Rb2MoAgCl6 [Fm-3m], Se substituting for Cl, 1 in 18 / PET-OMat-S+D3(BJ) (machine-learned potential) / substitutional energy: 2.05 eV
Cd2V2O7 [C2/m], P substituting for O (site 1 of 3), 1 in 21 / r2SCAN+rVV10 (remark: doubtful: it includes the strain energy of another functional's geometry) / substitutional energy: 6.21 eV
WMoTe4 [P-6m2], Al substituting for Mo, 1 in 4 / rev-vdW-DF2 / substitutional energy: 2.33 eV
CuS3Ta [Pnma, no. 62], niobium substitutional on tantalum (Nb_Ta), 1 in 8 / MACE-MPA-0+D3(BJ) (machine-learned potential) / substitutional energy: 0.25 eV
CHf3N2 [P-3m1, no. 164], oxygen substitutional on nitrogen (O_N), 1 in 8 / DFT-r2SCAN / substitutional energy: -1.07 eV
orthorhombic B4Fe, cobalt substitutional on iron (Co_Fe), 1 in 8 / MACE-MPA-0 (machine-learned potential) / substitutional energy: 0.30 eV
C2Hf5N3 [C2/m, no. 12], oxygen substitutional on carbon (O_C), 1 in 6 / SevenNet-l3i5 (machine-learned potential) / substitutional energy: -2.73 eV
BrC2IY2, chlorine substitutional on bromine (Cl_Br) in a sheet, 1 in 4 / vdW-DF2 / substitutional energy: -0.47 eV
defect chalcopyrite ZnGa2Te4 [I-4], Si substituting for Ga (site 1 of 2), 1 in 10 / MACE-MPA-0 (machine-learned potential) / substitutional energy: 1.11 eV
C15 Au2Pb, aluminum substitutional on lead (Al_Pb), 1 in 8 / DFT-PBE (remark: doubtful: it includes the strain energy of another functional's geometry) / substitutional energy: 0.76 eV
C2HfTi [Pmmn, no. 59], molybdenum substitutional on titanium (Mo_Ti), 1 in 8 / DFT-PBE / substitutional energy: 1.28 eV
Al2LuO6Sc [P-3m1, no. 164], nitrogen substitutional on oxygen (N_O) (site 1 of 3), 1 in 18 / DFT-r2SCAN / substitutional energy: 6.10 eV